Simulation summary

tetragonal Sn3Ge7 in No. 119, neutral vacancy on the Ge sublattice (site 4 of 4), supercell of 30 atoms, under germanium-rich conditions | PBEsol | defect formation enthalpy ΔH_f: 0.57 eV
Pb3CdSn3Te7 in P1, neutral Te vacancy (site 7 of 7), 28-atom cell, from the pure elements | PET-OMAD-S (machine-learned potential) | defect formation enthalpy ΔH_f: 1.72 eV
hexagonal MnFeGe in No. 189, neutral vacancy on the Ge sublattice (next to 6 Fe and 3 Mn), 27-atom supercell, referenced to the pure elements | PBEsol | defect formation enthalpy ΔH_f: 2.34 eV
Cd3Zn3S4Se2 in P-4m2, neutral Se vacancy, 24-atom cell, from the pure elements | SOGGA11 (remark: doubtful: it includes the strain energy of another functional's geometry) | defect formation enthalpy ΔH_f: 1.69 eV
SrBiAs in Cmcm, neutral As-on-Bi antisite, 30-atom cell, from the pure elements | PET-OMAD-S (machine-learned potential) | defect formation enthalpy ΔH_f: -0.07 eV
Y3GaSi3 in Imm2, neutral Si vacancy (9-fold site), 35-atom cell, from the pure elements | r2SCAN | defect formation enthalpy ΔH_f: 2.06 eV
trigonal SrZnBiH in No. 156, neutral vacancy on the Sr sublattice, 36-atom supercell, referenced to the pure elements | HSE06 (remark: doubtful: it includes the strain energy of another functional's geometry) | defect formation enthalpy ΔH_f: 4.43 eV
orthorhombic InGaAl3Sb5 in No. 44, neutral In antisite on the Al site (site 3 of 3), 50-atom supercell, referenced to the pure elements | r2SCAN | defect formation enthalpy ΔH_f: 0.09 eV
monoclinic In6P5As in No. 6, neutral As antisite on the P site (site 3 of 5), 24-atom supercell, referenced to the pure elements | SevenNet-0 (machine-learned potential) | defect formation enthalpy ΔH_f: -0.02 eV
monoclinic Pb8S3Se3Te2 in No. 6, neutral F in an interstitial position, 32-atom supercell, referenced to the pure elements | r2SCAN (remark: doubtful: the cells may differ in a second way, such as a distortion that only some of them made, so their differences needn't come from the stated change) | defect formation enthalpy ΔH_f: -2.13 eV
trigonal Co2In3 in No. 164, neutral vacancy on the In sublattice (11-fold site), supercell of 30 atoms, under indium-rich conditions | r2SCAN (remark: doubtful: the cells may differ in a second way, such as a distortion that only some of them made, so their differences needn't come from the stated change) | defect formation enthalpy ΔH_f: 0.80 eV
MnPd8 in I4/mmm, neutral C interstitial, 27-atom cell, Mn-rich | r2SCAN (remark: doubtful: it includes the strain energy of another functional's geometry) | defect formation enthalpy ΔH_f: 1.17 eV
tetragonal PtAu in No. 129, neutral vacancy on the Pt sublattice, supercell of 36 atoms, under platinum-rich conditions | r2SCAN | defect formation enthalpy ΔH_f: 0.88 eV
monoclinic BaFeNiP2 in No. 5, neutral vacancy on the Ni sublattice, 30-atom supercell, referenced to the pure elements | PBEsol | defect formation enthalpy ΔH_f: 1.67 eV
rhombohedral Ga3AlN4 in No. 160, neutral Al antisite on the Ga site (site 2 of 3), 32-atom supercell, referenced to the pure elements | LDA (remark: doubtful: it includes the strain energy of another functional's geometry) | defect formation enthalpy ΔH_f: -1.96 eV
cubic CsCdCl3 in Pm-3m, neutral H interstitial, 35-atom cell, from the pure elements | r2SCAN | defect formation enthalpy ΔH_f: 2.06 eV
trigonal Zr3PtNiAuZn3 in No. 143, neutral Au antisite on the Zn site, 27-atom supercell, referenced to the pure elements | r²SCAN+SOC (remark: doubtful: it includes the strain energy of another functional's geometry) | defect formation enthalpy ΔH_f: -0.09 eV
In5AlN5As in P1, neutral In vacancy (site 3 of 5), 24-atom cell, from the pure elements | mBEEF (remark: doubtful: it includes the strain energy of another functional's geometry) | defect formation enthalpy ΔH_f: 4.70 eV
tetragonal BaPdGeSi2 in No. 107, neutral Pd antisite on the Si site, 45-atom supercell, referenced to the pure elements | LDA (remark: doubtful: it includes the strain energy of another functional's geometry) | defect formation enthalpy ΔH_f: 0.21 eV
Sr3Pd3Si in P-1, neutral Sr vacancy (next to 6 Pd and 2 Si), 28-atom cell, from the pure elements | PET-OMat-S (machine-learned potential) | defect formation enthalpy ΔH_f: 2.10 eV
trigonal RaCo2F6 in No. 162, neutral Li in an interstitial position, 27-atom supercell, referenced to the pure elements | PBEsol | defect formation enthalpy ΔH_f: -1.29 eV
Mg2Tl in P31m, neutral Tl vacancy (site 1 of 2), 54-atom cell, Mg-rich | r2SCAN | defect formation enthalpy ΔH_f: 0.60 eV
monoclinic GaAl5As3Sb3 in No. 8, neutral Ga antisite on the Al site (site 2 of 5), 24-atom supercell, referenced to the pure elements | MACE-MPA-0 (machine-learned potential) | defect formation enthalpy ΔH_f: -0.02 eV
tetragonal Li2HgBr4 in No. 121, neutral Li antisite on the Hg site, 35-atom supercell, referenced to the pure elements | r2SCAN | defect formation enthalpy ΔH_f: -0.68 eV
trigonal Cd2ZnS2Te in No. 156, neutral vacancy on the Cd sublattice (site 1 of 4), 36-atom supercell, referenced to the pure elements | r2SCAN | defect formation enthalpy ΔH_f: 3.89 eV
ScHfGa6 in P4/mmm, neutral Ga vacancy (next to 8 Ga, 2 Hf and 2 Sc), 32-atom cell, from the pure elements | PBEsol | defect formation enthalpy ΔH_f: 0.70 eV
tetragonal Y2Ni4AuAs3 in No. 115, neutral vacancy on the Ni sublattice (site 2 of 3), 30-atom supercell, referenced to the pure elements | r²SCAN+rVV10 | defect formation enthalpy ΔH_f: 0.60 eV
hexagonal La5Pb3Se in No. 193, neutral vacancy on the Pb sublattice, 36-atom supercell, referenced to the pure elements | r2SCAN | defect formation enthalpy ΔH_f: 3.30 eV
orthorhombic SrSb2Se4 in No. 43, neutral Sb antisite on the Sr site, 28-atom supercell, referenced to the pure elements | r²SCAN+D3(BJ)-ATM | defect formation enthalpy ΔH_f: 5.13 eV
orthorhombic Au8Ag3In2 in No. 65, neutral Ag antisite on the In site, 26-atom supercell, referenced to the pure elements | rev-vdW-DF2 (remark: doubtful: it includes the strain energy of another functional's geometry) | defect formation enthalpy ΔH_f: 0.67 eV
monoclinic InGaSe3 in No. 9, neutral vacancy on the Se sublattice (next to 1 Ga and 1 In), 30-atom supercell, referenced to the pure elements | LDA (remark: doubtful: it includes the strain energy of another functional's geometry) | defect formation enthalpy ΔH_f: 1.42 eV
RbScIn2Cl6 in R3, neutral Sc-on-In antisite (site 2 of 2), 40-atom cell, from the pure elements | optB88-vdW (remark: doubtful: it includes the strain energy of another functional's geometry) | defect formation enthalpy ΔH_f: -1.02 eV